Calculated properties

[PET-OMat-S (machine-learned potential)] tetragonal Mn3Co2Pt3Ni4 (P4mm): elastic constant C44 = 119.7 GPa, Poisson's ratio (Hill average) = 0.244
[EAM (force field)] tetragonal FeCo2Pt3Ni2 (P4mm) (remark: doubtful: it relaxed to a cell whose proportions differ from the given one's by over 8%): elastic constant C44 = 108.0 GPa, Poisson's ratio (Hill average) = 0.380, longitudinal speed of sound in a polycrystal = 4.390 km/s, transverse speed of sound in a polycrystal = 1.931 km/s, elastic Debye temperature = 282.7 K
[MACE-MPA-0 (machine-learned potential)] KPtO6I (P312): elastic constant C44 = 13.56 GPa, Poisson's ratio (Hill average) = 0.285, longitudinal speed of sound in a polycrystal = 3.900 km/s, transverse speed of sound in a polycrystal = 2.139 km/s, elastic Debye temperature = 280.6 K
[DFT (PBEsol)] HfTiNiSi2 (I-4m2): elastic constant C44 = 45.18 GPa, Poisson's ratio (Hill average) = 0.360, longitudinal speed of sound in a polycrystal = 5.423 km/s, transverse speed of sound in a polycrystal = 2.536 km/s, elastic Debye temperature = 344.8 K
[PET-MAD-S 1.6 (machine-learned potential)] MgBeSn2As4 (I-4): elastic constant C44 = 41.47 GPa, Poisson's ratio (Hill average) = 0.269, longitudinal speed of sound in a polycrystal = 4.552 km/s, transverse speed of sound in a polycrystal = 2.558 km/s, elastic Debye temperature = 290.2 K
[PET-OMat-S (machine-learned potential)] tetragonal VRuGa (I4mm): elastic constant C44 = 98.85 GPa, Poisson's ratio (Hill average) = 0.311, longitudinal speed of sound in a polycrystal = 5.767 km/s, transverse speed of sound in a polycrystal = 3.019 km/s, elastic Debye temperature = 418.8 K
[PET-MAD-S 1.6 (machine-learned potential)] tetragonal Sc3AuIn2 (P4/mmm): elastic constant C44 = 46.25 GPa, Poisson's ratio (Hill average) = 0.300, longitudinal speed of sound in a polycrystal = 3.888 km/s, transverse speed of sound in a polycrystal = 2.079 km/s, elastic Debye temperature = 248.9 K
[MEAM (force field)] hexagonal CoAl3 (P6_3/mmc): elastic constant C44 = 35.22 GPa, Poisson's ratio (Hill average) = 0.328, longitudinal speed of sound in a polycrystal = 6.282 km/s, transverse speed of sound in a polycrystal = 3.180 km/s, elastic Debye temperature = 435.3 K
[DFT (PBEsol)] tetragonal Cs2MgSnS4 (I-42m): elastic constant C44 = 9.52 GPa, Poisson's ratio (Hill average) = 0.277, longitudinal speed of sound in a polycrystal = 3.247 km/s, transverse speed of sound in a polycrystal = 1.805 km/s, elastic Debye temperature = 195.0 K
[PET-OMat-S (machine-learned potential)] rhombohedral Mg2Pd3Sn2 (R3m): elastic constant C44 = 33.09 GPa, Poisson's ratio (Hill average) = 0.326, longitudinal speed of sound in a polycrystal = 4.235 km/s, transverse speed of sound in a polycrystal = 2.152 km/s, elastic Debye temperature = 269.1 K
[EAM (force field)] tetragonal MgPt4Pd4 (I4/mmm): elastic constant C44 = 73.41 GPa, Poisson's ratio (Hill average) = 0.381, longitudinal speed of sound in a polycrystal = 4.136 km/s, transverse speed of sound in a polycrystal = 1.813 km/s, elastic Debye temperature = 246.0 K
[PET-OMat-S (machine-learned potential)] tetragonal SrSe3 (P-42_1m): elastic constant C44 = 17.62 GPa, highest zone-centre vibration of the computed cell = 241.6 cm⁻¹, Poisson's ratio (Hill average) = 0.260, longitudinal speed of sound in a polycrystal = 3.395 km/s, transverse speed of sound in a polycrystal = 1.933 km/s, elastic Debye temperature = 214.1 K
[SevenNet-l3i5 (machine-learned potential)] tetragonal AgZn2AlSe4 (I-42m): elastic constant C44 = 24.86 GPa, Poisson's ratio (Hill average) = 0.347, longitudinal speed of sound in a polycrystal = 3.981 km/s, transverse speed of sound in a polycrystal = 1.927 km/s, elastic Debye temperature = 222.2 K
[SevenNet-0 (machine-learned potential)] rhombohedral PtPdNi2 (R-3m): elastic constant C44 = 51.21 GPa, Poisson's ratio (Hill average) = 0.364, longitudinal speed of sound in a polycrystal = 4.721 km/s, transverse speed of sound in a polycrystal = 2.182 km/s, elastic Debye temperature = 307.8 K
[MACE-MPA-0 (machine-learned potential)] tetragonal Fe6Co (I4/mmm): elastic constant C44 = 137.0 GPa, Poisson's ratio (Hill average) = 0.294, longitudinal speed of sound in a polycrystal = 6.702 km/s, transverse speed of sound in a polycrystal = 3.623 km/s, elastic Debye temperature = 528.6 K
[MACE-MPA-0 (machine-learned potential)] tetragonal Mg2PtSn (P4/mmm): elastic constant C44 = 16.19 GPa, Poisson's ratio (Hill average) = 0.355, longitudinal speed of sound in a polycrystal = 3.345 km/s, transverse speed of sound in a polycrystal = 1.584 km/s, elastic Debye temperature = 196.9 K
[PET-OMat-S (machine-learned potential)] IrCu (P4/nmm): elastic constant C44 = 120.7 GPa, Poisson's ratio (Hill average) = 0.291, longitudinal speed of sound in a polycrystal = 4.650 km/s, transverse speed of sound in a polycrystal = 2.526 km/s, elastic Debye temperature = 353.7 K
[PET-OMat-S (machine-learned potential)] tetragonal CsLiCdTe2 (I-4m2): elastic constant C44 = 7.78 GPa, Poisson's ratio (Hill average) = 0.264, longitudinal speed of sound in a polycrystal = 2.462 km/s, transverse speed of sound in a polycrystal = 1.393 km/s, elastic Debye temperature = 140.6 K
[MACE-MPA-0 (machine-learned potential)] rhombohedral Sr4Pb4S4TeSe3 (R3m): elastic constant C44 = 31.51 GPa, highest zone-centre vibration of the computed cell = 192.3 cm⁻¹, energy of mixing from SrPbSSe and SrPbSTe in the R3m structure = 9.883 meV/atom, Poisson's ratio (Hill average) = 0.252, longitudinal speed of sound in a polycrystal = 3.580 km/s, transverse speed of sound in a polycrystal = 2.062 km/s
[PET-OMAD-S (machine-learned potential)] Hf3GeCN (P-3m1): elastic constant C44 = 120.4 GPa, Poisson's ratio (Hill average) = 0.263
[EAM (force field)] Co4Pd5Ni4 (I4/m): elastic constant C44 = 82.55 GPa, highest zone-centre vibration of the computed cell = 252.2 cm⁻¹, Poisson's ratio (Hill average) = 0.364, longitudinal speed of sound in a polycrystal = 4.805 km/s, transverse speed of sound in a polycrystal = 2.224 km/s, elastic Debye temperature = 319.8 K
[PET-OMAD-S (machine-learned potential)] Mg6Pd2Zn (P-3m1): elastic constant C44 = 18.32 GPa, Poisson's ratio (Hill average) = 0.336, longitudinal speed of sound in a polycrystal = 4.604 km/s, transverse speed of sound in a polycrystal = 2.288 km/s, elastic Debye temperature = 294.2 K
[EAM (force field)] tetragonal NiCu4 (I4/mmm): elastic constant C44 = 83.40 GPa, Poisson's ratio (Hill average) = 0.333, longitudinal speed of sound in a polycrystal = 4.947 km/s, transverse speed of sound in a polycrystal = 2.474 km/s, elastic Debye temperature = 363.7 K
[PET-OMat-S (machine-learned potential)] rhombohedral CoPdPt2Se6 (R-3): elastic constant C44 = 8.79 GPa, highest zone-centre vibration of the computed cell = 233.5 cm⁻¹, energy of mixing from CoPd3Se6 and CoPt3Se6 in the R-3 structure = -48.54 meV/atom, Poisson's ratio (Hill average) = 0.339, longitudinal speed of sound in a polycrystal = 3.078 km/s, transverse speed of sound in a polycrystal = 1.518 km/s
[r2SCAN meta-GGA] K2NiCl5 (I4mm): elastic constant C44 = 5.21 GPa, largest spin moment on one atom = 0.856 μB, Poisson's ratio (Hill average) = 0.335, longitudinal speed of sound in a polycrystal = 3.203 km/s, transverse speed of sound in a polycrystal = 1.595 km/s, elastic Debye temperature = 176.9 K
[PET-OMat-S+D3(BJ) (machine-learned potential)] HfTiZrS3Se3 (R3): elastic constant C44 = 16.26 GPa, highest zone-centre vibration of the computed cell = 323.6 cm⁻¹, Poisson's ratio (Hill average) = 0.223
[PET-OMAD-S (machine-learned potential)] trigonal TiTa2WN4 (P3m1): elastic constant C44 = 175.6 GPa, Poisson's ratio (Hill average) = 0.240
[DFT-LDA] tetragonal Ag2TlAlS4 (I-4): elastic constant C44 = 21.90 GPa, Poisson's ratio (Hill average) = 0.390, longitudinal speed of sound in a polycrystal = 4.148 km/s, transverse speed of sound in a polycrystal = 1.760 km/s, elastic Debye temperature = 210.1 K
[GFN1-xTB (tight binding)] tetragonal Ag2ClBr (I-42d): elastic constant C44 = 7.72 GPa, Poisson's ratio (Hill average) = 0.434
[MACE-MPA-0 (machine-learned potential)] trigonal Ba4AlIn3Sn4H4 (P3m1): elastic constant C44 = 29.32 GPa, highest zone-centre vibration of the computed cell = 1280 cm⁻¹, energy of mixing from BaInSnH and BaAlSnH in the P3m1 structure = -2.582 meV/atom, Poisson's ratio (Hill average) = 0.223, longitudinal speed of sound in a polycrystal = 3.462 km/s, transverse speed of sound in a polycrystal = 2.068 km/s
[r2SCAN+D3(BJ)] trigonal HgGaTeI (P3m1): elastic constant C44 = 8.01 GPa, Poisson's ratio (Hill average) = 0.260
[MACE-MPA-0 (machine-learned potential)] tetragonal Y4Al2O (I4/mmm): elastic constant C44 = 15.70 GPa, Poisson's ratio (Hill average) = 0.300, longitudinal speed of sound in a polycrystal = 4.944 km/s, transverse speed of sound in a polycrystal = 2.644 km/s, elastic Debye temperature = 303.9 K